Ba₃LaS₄ in P2/c, no. 13 was studied in vdW-DF2 (remark: doubtful: it includes the strain energy of another functional's geometry), where its formation energy per atom equals -2.4 eV per atom.